Calculated properties

r²SCAN+rVV10//rev-vdW-DF2 run on the reaction Ir(EtCp)(cod)* + O* → Ir(cod)* + cyclo[C(CH2CH3)(O)CHCHCHCH]* on Ir(211), cod: 1,5-cyclooctadiene (remark: this method puts whole depositions too far uphill; an adsorbate's ring lies on the surface, and has nearly left its metal) finished: reaction energy E_rxn, non-interacting separate adsorbates = -0.71 eV
HSE06-D3(BJ)//r²SCAN+rVV10 with a ωB97M-V cluster correction run on α-cristobalite SiO2(101) at a hydroxyl coverage of 4.9 nm⁻² (one OH per silanol Si), reaction O-AlMe2* + MeNH2 → O-AlMe(NHMe)* + CH4 (co-reactant's ligand exchange; following O-H* + AlMe3 → O-AlMe2* + CH4; the grafted Al is bonded to one O and one OH of the surface), lateral cell size 1.63 nm² (remark: not checked against measurements) finished: net energy change for adsorption plus surface reaction, starting from separated reactants and excluding product desorption = -0.53 eV
optB88-vdW//rev-vdW-DF2 run on the reaction AlH(N(CH3)3)* → AlH* + N(CH3)3* on Al-terminated NiAl(100) (remark: this method puts whole depositions too far uphill) finished: reaction energy E_rxn, non-interacting separate adsorbates = -0.13 eV
RPBE//r²SCAN+rVV10 run on otherwise H-covered diamond(001)-2×1, reaction BH2* → BH* + H* (decomposition of an adsorbed fragment; the group's H moves to a surface C atom that is bonded to its site) at the two atoms of one dimer (C-BH2 and bare C), lateral cell area of 1.01 nm² (remark: not checked against measurements; other bonds change too; the surface rearranged as it relaxed) finished: net energy change on reaction, ΔE = 0.40 eV
rev-vdW-DF2 on r²SCAN+rVV10 geometries run on Si40C44H60 model of a-SiC:H at 42 at% H, reaction Si-CH3 + CH3OH → Si-OCH3 + CH4 of one molecule with one Si-CH3 bond, at one typical 1.88 Å bond of the attacked SiC4 unit, leaving-group C attached to 3 H and 1 Si, its other bonds at 106°, 108° and 120° to this one (remark: the same calculation in r2SCAN+rVV10 missed its lab check on reaction energies; the glass is a bond-switching model) finished: energy change on reaction (starting from the free gas and the empty glass, by-product lost to the gas phase, negative if energetically favoured) = -1.22 eV
RPBE//rev-vdW-DF2 run on AlF2I* → AlF2* + I* on the Al-terminated D0₂₃ ZrAl3(110) surface (remark: this method puts whole depositions too far uphill) finished: reaction energy E_rxn, non-interacting separate adsorbates = -0.06 eV
r²SCAN+rVV10//rev-vdW-DF2 run on bond-breaking step Si2H6* → SiH3SiH2* + H* on fluorine-precovered molybdenum (321), 10.8 F nm⁻², lateral cell area: 1.11 nm² (remark: not checked against measurements; an adsorbate has partly split; an adsorbed state may be short-lived; it may split as it lands) finished: reaction energy E_rxn, non-interacting separate adsorbates = 0.09 eV
RPBE//rev-vdW-DF2 run on surface reaction cyclo[CCH2CHCHCCH2CHCH](ads) → cyclo[CCH2CHCHCCHCHCH](ads) + H(ads) on Rh(100) (remark: not checked against measurements) finished: reaction energy E_rxn, non-interacting separate adsorbates = -0.03 eV
HSE06-D3(BJ)//r²SCAN+rVV10 with a ωB97M-V cluster correction run on β-Si3N4(0001) with 6.0 F and 6.0 NH per nm², etch step (*N)2SiF2 + Cl(g) → (*N)SiClF2 + *N• (Cl• breaking the Si-N back bond, from the Si side; once the site has reacted with 1 HF; the site also has a dative bond to *NH2), 1.50 nm² cell (remark: not checked against measurements; other bonds change too; without the halogen atom's spin-orbit coupling) finished: reaction energy ΔEr from the isolated reactants to the product = -0.45 eV
r²SCAN on r²SCAN+rVV10 geometries run on non-crystalline Al2SiO5, reaction Al-O + H2 → Al-H + H-O of one molecule with one Al-O bond, mean value for 3 representative bonds (remark: the same calculation in r2SCAN+rVV10 missed its lab check on reaction energies; a learned potential made the glass; the search is unsure in glasses with a metal; many such bonds gave no path; at some sites the attacked bond doesn't fully break) finished: reaction energy relative to the gas-phase molecule and the pristine glass (negative = exothermic) = 2.29 eV
optB88-vdW//rev-vdW-DF2 run on bond-breaking step HCOOH* → CHOH* + O* on fluorine-precovered ruthenium (0001), 11.8 F nm⁻², lateral cell area: 1.02 nm² (remark: not checked against measurements) finished: reaction energy E_rxn, non-interacting separate adsorbates = 1.30 eV
rev-vdW-DF2 run on surface reaction Al(CH2CHCH2)(CH3)2_ads → Al(CH3)2_ads + CH2CHCH2_ads on Ni2Al3(10-11), Al termination (remark: this method puts whole depositions too far uphill) finished: reaction energy E_rxn, non-interacting separate adsorbates = -0.34 eV